First-principles data

We ran DFT-HSE06 on the (100) surface of Zn5S3Se2 (Imm2) (7.7 Å film) and found that its E_vac − E_VBM is 6.59 eV. We ran OFR2 on As substituting for O in cubic BaZrO3 (Pm-3m) (1 in 24) and found that its total magnetization of the cell is 1 μB and its largest local magnetic moment (spin contribution) is 0.321 μB. When substitutional S on the Sb site (S_Sb) in Ga5AlAs5Sb (Cm, No. 8) (substituted fraction x = 1/4) is calculated with DFT-r2SCAN (remark: doubtful), the substitution energy is -0.41 eV. We ran SevenNet-l3i5 (machine-learned potential) on PdRuF6 (R-3) and found that its Hill shear modulus is 16.83 GPa, its Hill-averaged Young's modulus is 39.63 GPa, its elastic stiffness c11 is 37.46 GPa, its elastic stiffness c12 is -0.63 GPa, its elastic stiffness c13 is 19.23 GPa and its elastic stiffness c33 is 52.86 GPa. When Hf2ZrC2N (P-3m1) is calculated with PET-OMat-S (machine-learned potential), the elastic stiffness c44 is 171.3 GPa, the Hill-averaged Poisson ratio is 0.213, the longitudinal wave velocity of the polycrystalline aggregate is 6.524 km/s, the speed of sound (shear waves, polycrystal) is 3.938 km/s and the Debye temperature from elastic constants is 559.2 K. When BaSbAsO6 (P312, No. 149) is calculated with MACE-MPA-0 (machine-learned potential), the elastic stiffness c44 is 36.21 GPa, the Hill-averaged Poisson ratio is 0.282, the longitudinal wave velocity of the polycrystalline aggregate is 5.457 km/s, the speed of sound (shear waves, polycrystal) is 3.007 km/s and the Debye temperature from elastic constants is 402.5 K. When the (001) surface of Fe2Al (I41/amd) (5.6 Å film) is calculated with DFT-PBEsol, the work function φ is 4.46 eV. We ran DFT-r2SCAN on the (100) surface of Y8ZnAl2 (C2/m) (8.8 Å film) and found that its work function φ is 3.23 eV. When KRuS3 (R-3m, No. 166) is calculated with WC (remark: doubtful: it includes the strain energy of another functional's geometry), the E_f is -0.61 eV atom⁻¹. We ran r2SCAN+SOC on the (100) surface of ZrCuGa (Pnma) (6.5 Å film) and found that its work function φ is 4.59 eV. When SrCa2Te3 (P-3m1, No. 164) is calculated with PET-OMAD-S (machine-learned potential), the Hill shear modulus is 23.54 GPa, the Hill-averaged Young's modulus is 57.68 GPa, the elastic stiffness c11 is 63.79 GPa, the elastic stiffness c12 is 16.52 GPa, the elastic stiffness c13 is 23.81 GPa and the elastic stiffness c33 is 59.18 GPa. When a sheet of Mg2NiBr6 (C2/m) (2 layers) is calculated with rVV10, the cleavage energy is 0.27 J m⁻². We ran PBEsol+D3(BJ) on a sheet of BiSbS3 (C2/m) (1 layer) and found that its E_vac − E_VBM is 6.17 eV. When substitutional Ni on the Mn site (Ni_Mn) in BaSrMn2O5 (P4/mmm, No. 123) (substituted fraction x = 1/8) is calculated with N12 (remark: not the ground state), the density of states within about 0.4 eV of the Fermi energy is 0.325 states/eV per atom, the spin polarisation in the vicinity of the Fermi level is 1.77 %, the total magnetization of the cell is 25.37 μB and the largest local magnetic moment (spin contribution) is 3.318 μB. When SrIrCoSi2(100) (I-4m2, No. 119) (film thickness 6.0 Å) is calculated with PBEsol+DMFT, the max. long-lived d moment (PM state) is 0.368 μB, the max. d-shell μ_inst is 1.417 μB and the ratio of the quasiparticle effective mass to the band mass is 1.284. We ran GAM on MgIn4Ga4 (I4/mmm) (remark: doubtful) and found that its density of states within about 0.2 eV of the Fermi energy is 0.377 states/eV per atom.